DFT results

DD-PBE0 gives N_O in amorphous In-Ga-Zn-O (In:Ga:Zn = 2:2:1) (remark: a learned potential made the glass; not checked against measurements, and a related check on crystals missed; a single hole may be bound too weakly) a standard deviation over sites of the effective correlation energy U of 0.63 eV.
ωB97M-V without VV10//ωB97X-D3(BJ) gives gaseous CFBr2I (name: dibromofluoroiodomethane) a molecular dipole moment of 0.73 D.
scalar-relativistic PBE0 predicts that a two-atom system of uncharged Co and Lu in free space (lowest electronic state found, relative to the separate atoms) (remark: not checked against measurements) has a two-body interaction energy at 0.7 Å separation of 667.2 eV, a two-body interaction energy at 0.8 Å separation of 366.7 eV, a two-body interaction energy at 0.9 Å separation of 207.6 eV, a two-body interaction energy at 1 Å separation of 120.6 eV, a two-body interaction energy at 1.1 Å separation of 70.72 eV and a two-body interaction energy at 1.2 Å separation of 41.00 eV.
LAK on r2SCAN geometries predicts that an O atom (neighbours Zn at 2.01 Å (which has 4 O), Zn at 2.03 Å (4 O), Zn at 2.03 Å (4 O), Zn at 2.04 Å (4 O); 1.97 Å from the defect) at an O vacancy (charge +1; the missing O was bonded to 4 Zn; nearest metals Zn at 1.8 Å, Zn at 1.9 Å, Zn at 2.0 Å, Zn at 3.0 Å and Zn at 3.3 Å) in a-InGaZnO (In:Ga:Zn = 1:1:4) (remark: a learned potential made the glass; it may ionize in a larger cell; this form is never the stable one in HSE06) has a s-like net spin within the atom's PAW radius of 0.006 electrons and a p-orbital spin population in the atom's PAW sphere of 0.027 electrons.
rev-vdW-DF2 predicts that C2H2 on clean NiAl(110) (coverage 1.08 per nm², intact) has a min. d(C–Al), adsorbate C to surface Al of 2.02 Å.
GGA-PBEsol gives the band of the bend of GeH bonded to three Si (2 modes per cell) at the reacting site after the step AsH3(g) → AsH2* + H* (at the two atoms of one dimer (bare Si and bare Ge)) on adsorbate-free Si(001)-(2x1) (2.4 nm² cell) (remark: not checked against measurements; the product may have lower forms) an out-of-plane IR intensity per cell of 0.2 km/mol.
HSE06-D3//r2SCAN+rVV10 predicts that Sn(NMe2)4 adsorbed on bare MgO(100) (coverage 0.71 per nm², intact) (remark: not checked against measurements) has an E_ads (negative for stable adsorption) of -2.19 eV.
scalar-relativistic r2SCAN predicts that a two-atom system of uncharged C and Hg in free space (lowest electronic state found) has a highest occupied orbital eigenvalue ε_H at 1.8 Å of -5.75 eV and a highest occupied orbital eigenvalue ε_H at 2 Å of -5.73 eV.
DLPNO-CCSD(T)/CBS//B3LYP-D4 plus ωB97M-V/SMD solvation gives the aqueous etch step in which water breaks the Ge-H bond of SiGe (modeled as the cluster GeH(SiH3)2-H) (3 further explicit waters, in pure water, direct path with no adduct) (remark: this method missed its lab check; the change with temperature is unreliable; ωB97M-V's barriers for Ge and SiGe are far above those from measured etch rates) a common logarithm of the transition-state theory (TST) rate per bond per second in pure water at 80 °C of -19.6 and a common logarithm of the transition-state theory (TST) rate per bond per second in pure water at 160 °C of -15.2.
r2SCAN with HSE06 band edges predicts that Al at an interstitial site in ferroelectric TaLiO3 (remark: a lower state may be missing; the guest may have taken a host atom's site; a further charge may be stable) has a max. stable charge state q of 3 e.
PBE0-D3(BJ)/SMD//B3LYP-D4 with no outer waters gives the solution-phase equilibrium H2PO4⁻ + [Mg(H2O)6]²⁺ ⇌ [Mg(H2PO4)(H2O)5]⁺ + H2O (solvent: water) (ligand, in any protonation state: phosphate) (remark: the same calculation in ωB97M-V/SMD missed its lab check; the method's mean absolute error on like measurements is 8.8 log units) a base-10 logarithm of the binding constant K at 25 °C of 4.4.
ωB97M-V//PBE0-D3(BJ) gives the gas-phase reaction Hf(NiPr2)(OMe)3 → HfH(OMe)3 + iPrN=CMe2 (remark: not checked against measurements) an enthalpy of reaction at 298 K of 162.1 kJ/mol, a reaction Gibbs energy, Δ_rG, at T = 298 K and p = 1 bar of 105 kJ/mol, a reaction Gibbs energy, Δ_rG, at T = 500 K and p = 1 bar of 64 kJ/mol and a reaction Gibbs energy, Δ_rG, at T = 700 K and p = 1 bar of 23 kJ/mol.
r²SCAN gives the Rh-Rh contact between fcc (111) faces with interfacial S at 3.6 at/nm² (listed from the bottom up, close-packed rows parallel, the two leads aligned) (remark: an idealized interface) a Bader charge of interlayer S, averaged over atoms of -0.34 e and a shortest S-Rh contact of 2.28 Å.
r2SCAN on HSE06 geometries predicts that W at an interstitial site in monoclinic HfO2 (charge -3, spin 1/2, about C1 symmetry, nucleus: O with 3 Hf at 2.05 to 2.09 Å, 3.0 Å from the atom with the most spin) (remark: this charge is never the stable one; in a test radical the isotropic part was over 25% off the all-electron value) has an a_iso(¹⁷O) of -40.3 MHz and a uniaxial hyperfine constant b of the oxygen-17 nucleus (A∥ = a + 2b) of -8.10 MHz.
r2SCAN+rVV10 predicts that the reaction Mo(cht)(CO)3 → Mo(cht)(CO)2* + CO (Mo(cht)(CO)3 = tricarbonyl(cycloheptatriene)molybdenum) at a full inhibitor layer of bis(dimethylamino)dimethylsilane (bound by SiMe2(NMe2)2 + H* → SiC4H12N* + C2H7N; 2.1 per nm²) on amorphous SiO2 with 4.1 OH per 100 Å² of surface (1.45 nm² cell) (remark: an unconfirmed saddle; one patch of a glass that a learned potential made; other bonds change too; the slab has a lower form) has a Mo–O distance of the forming or breaking bond in the activated complex of 2.49 Å and a Mo–C distance of the forming or breaking bond in the activated complex of 2.69 Å.
DLPNO-CCSD(T)/CBS//B3LYP-D4 plus ωB97M-V/SMD solvation predicts that aqueous Ge–H oxidation of Ge, modeled by the cluster GeH(GeH3)2-H, with HO2⁻ as the oxidizing agent (3 further explicit waters, etchant at 1 mol/L, one-step oxidation) (remark: this method missed its lab check; B3LYP-D4 and ωB97M-V disagree, so the saddle may be misplaced; ωB97M-V's barriers for Ge and SiGe are far above those from measured etch rates) has an activation free energy at 25 °C (largest rise from the reactants or any earlier minimum) of 107.2 kJ/mol and a log10 of the reaction rate per bond in 1/s from the Eyring equation at 25 °C with 1 M etchant of -6.0.
r2SCAN-D4//ωB97X-D3(BJ) gives the gas-phase dissociation MoMeCl → MoMe + Cl (remark: not checked against measurements) a bond cleavage energy at 0 K of 4.05 eV.
HSE06 on r2SCAN geometries predicts that an O atom (bonded to 2 In, 1 Ga and 1 Zn at 1.90 to 2.23 Å) in a-InGaZnO (In:Ga:Zn = 5:1:3) (defect-free, quenched sample 4) (remark: such values missed their lab check; a learned potential made the glass) has a C_Q (e²qQ/h) of ¹⁷O of 2.26 MHz.
r2SCAN-D4//ωB97X-D3(BJ) gives gaseous OsI4⁻ (quartet, anion of: osmium tetraiodide) an E(sextet) − E(quartet) of 0.09 eV and a relative electronic energy of the doublet state (quartet = 0) of 0.24 eV.
PBEsol + Boltzmann transport with a constant mean free path predicts that hexagonal Ru6Nb7B8 (space group P6/m) (r2SCAN structure) (remark: not checked against measurements) has a [ρ(B) − ρ(0)]/ρ(0) (orbital, B ⊥ J, mean of three axes, Bλ = 100 T nm) of 3.6 %, a [ρ(B) − ρ(0)]/ρ(0) (orbital, B ⊥ J, mean of three axes, Bλ = 1000 T nm) of 96 %, a longitudinal orbital MR ratio [ρ(B) − ρ(0)]/ρ(0) at Bℓ = 100 T nm, three-axis mean of 1.7 % and a longitudinal orbital MR ratio [ρ(B) − ρ(0)]/ρ(0) at Bℓ = 1000 T nm, three-axis mean of 32 %.
rev-vdW-DF2 gives surface-bound Ru(CH3C(CH2)C(CH2)CH2) on ruthenium (10-15) a net atoms-in-molecules (AIM) charge of the adsorbate of -0.38 e, a ΔΦ_ads at an area of 1.35 nm² per adsorbate of -0.51 eV and a highest-frequency harmonic mode of the adsorbate of 3084 1/cm.
LAK on r2SCAN geometries gives an In atom (bonded to 6 O; 3.04 Å from the defect) at interstitial H (charge -1; as a hydroxyl; nearest metals Zn at 2.5 Å, Ga at 2.6 Å, In at 2.8 Å, In at 2.9 Å and In at 3.0 Å) in a-InGaZnO (In:Ga:Zn = 2:3:1) (remark: such values missed their lab check, which had only other elements; a learned potential made the glass; metals trap two of the electrons, and in HSE06 such forms are almost never as stable as charge +1; includes a lasting rearrangement of the glass) a quadrupole coupling constant C_Q of ¹¹⁵In of -195 MHz.
PBE0-D3(BJ)/SMD//B3LYP-D4 predicts that CH3C(O)OOH + SiH(OH)(SiH3)(SnH3) → CH3COOH + Si(OH)2(SiH3)(SnH3) (in water) (undissociated molecules at 1 mol/L in pure water, no explicit solvent) (remark: checked against only a few measurements) has a reaction free energy at 25 °C of -424.5 kJ/mol.
DD-RSH-CAM predicts that a B substitutional on Mo in 3R-MoS2 (space group R3m) (remark: this method missed its lab check) has an acceptor ionization energy (1-/0) of 0.28 eV, a (1-/0) charge transition level below the CBM of 1.10 eV, a (2-/1-) charge transition level above the VBM of 0.87 eV and a (2-/1-) charge transition level below the CBM of 0.51 eV.
HSE predicts that interstitial O next to interstitial O in HfZrO4 (space group Pc) (an ordered alloy, in its lowest form at each charge) (remark: not checked against measurements) has a minimum principal component of the elastic dipole tensor, charge state +2, Fermi level at the valence band maximum (positive for expansion) of 12.9 eV, a median eigenvalue of P_ij for q = +2 and E_F = E_v (positive = lattice expansion) of 23.3 eV and a P_1 in the +2 charge state for E_F = E_v (elastic dipole principal values ordered P_1 ≥ P_2 ≥ P_3, positive for dilatation of the crystal) of 35.3 eV.
PBEsol + Landauer transport predicts that the Σ57 (445)[1-10] symmetric tilt grain boundary in CsCl-type IrAl (remark: the same calculation in r2SCAN missed its lab check on pure metals' clean boundaries; may not be converged) has an areal resistance of 7.15 fΩ m², an average probability of electron reflection of 70.0 % and a Landauer–Büttiker conductance per unit area of 0.09785 ×10¹⁵ S/m².
HISS + transition-state theory with r2SCAN prefactors gives an O vacancy holding two H in amorphous In-Zn oxide (In:Zn = 1:3) (mean over sites) (remark: a learned potential made the glass; not checked against measurements; in r2SCAN it would probably ionise first at some sites; a larger cell would probably lower r2SCAN's barrier at some sites) a log10 k, k in s⁻¹, for the lowest-barrier conversion of two H on metals into one H on metal and one hydroxyl, charge state 0, 100 °C of -6.1, a log10 k, k in s⁻¹, for the lowest-barrier conversion of two H on metals into one H on metal and one hydroxyl, charge state 0, 250 °C of -0.7 and a log10 k, k in s⁻¹, for the lowest-barrier conversion of two H on metals into one H on metal and one hydroxyl, charge state 0, 400 °C of 2.4.
binary-encounter-Bethe (BEB) theory on Hartree-Fock orbitals with an ωB97M-V threshold gives gaseous Si(OH)(OMe)2 (name: hydroxodimethoxosilicon) (remark: not checked against measurements) a k_ion (Maxwellian electrons, k_BT = 2 eV) of 3.5e-16 m³/s, a k_ion (Maxwellian electrons, k_BT = 3 eV) of 2.2e-15 m³/s, a k_ion (Maxwellian electrons, k_BT = 5 eV) of 1.4e-14 m³/s and a k_ion (Maxwellian electrons, k_BT = 10 eV) of 7.6e-14 m³/s.
HSE06 on r2SCAN geometries gives an O atom (bonded to 3 In; to 4 In without the defect; 3.34 Å from the defect) at interstitial H (charge -1; as H on metal; nearest metals In at 1.8 Å, In at 1.8 Å, In at 3.2 Å, In at 3.3 Å and In at 3.5 Å) in a-InGaZnO (In:Ga:Zn = 10:1:1) (remark: such values missed their lab check; a learned potential made the glass; usually not the lowest form at this charge; includes a lasting rearrangement of the glass) a C_Q (e²qQ/h) of ¹⁷O of 3.70 MHz.
GGA-PBEsol gives Hf-doped CaTiO3 perovskite (5 Hf replacing Ti per 8 f.u.) (one quasi-random cell, stress-free, space group P1, pseudocubic axes a ≤ b ≤ c) (remark: the same calculation in PBEsol on the r2SCAN+rVV10 structure missed its lab check) a high-frequency dielectric constant along a of 4.98, a high-frequency dielectric constant along b of 4.85 and an ε_∞ along c of 4.88.
r²SCAN predicts that an extra Ru atom in amorphous La2Si2O7 (charge +2, mean over cells) (remark: a learned potential made the glass) has a QTAIM charge of Ru at the start of migration of 1.05 e, a total magnetization at the starting point of the migration path of 2 Bohr magnetons, a nearest-neighbor distance of Ru in the initial state of migration of 1.90 Å and an E_strain(IS) of the amorphous host, migration of 3.45 eV.
scalar-relativistic CCSD(T) predicts that a two-atom system of uncharged Li and Pb in free space (lowest electronic state found, classical scattering by the repulsive part of the potential, by centre-of-mass energy) (remark: not checked against measurements) has a diffusion cross-section Q⁽¹⁾ at E = 100 eV of 2.46 Å², a diffusion cross-section Q⁽¹⁾ at E = 300 eV of 1.31 Å², a diffusion cross-section Q⁽¹⁾ at E = 1000 eV of 0.574 Å² and a diffusion cross-section Q⁽¹⁾ at E = 3000 eV of 0.241 Å².